crystal  system  functional  result
bare buckled-dimer Ge(100)-p(2×2) + O (3.1 nm⁻²)  recoil ejection of O from the surface, O atom 0.13 Å below the topmost atom, with 2 O-Ge bonds to the surface, 7.963 eV recoil along the outward surface normal, 1.28 nm² cell, 0 K, single trajectory  r2SCAN molecular dynamics  atomic-sphere magnetic moment of the O at t = 66.34 fs 1.28 μB; atomic-sphere magnetic moment of the O at t = 86.48 fs 1.36 μB
Ru(0001), with a quarter layer of O in hcp hollows (2×2)  recoil ejection of O from the surface, kick along the outward normal to the O atom, which has 3 O-Ru bonds to the surface and is outermost, 1.01 nm² cell at 0 K, one trajectory after a recoil of 6.322 eV  r2SCAN molecular dynamics  atomic-sphere magnetic moment of the O at t = 6.41 fs 0.00 μB; atomic-sphere magnetic moment of the O at t = 14.41 fs 0.00 μB; atomic-sphere magnetic moment of the O at t = 26.23 fs 1.19 μB; atomic-sphere magnetic moment of the O at t = 39.73 fs 1.34 μB; atomic-sphere magnetic moment of the O at t = 60.73 fs 1.44 μB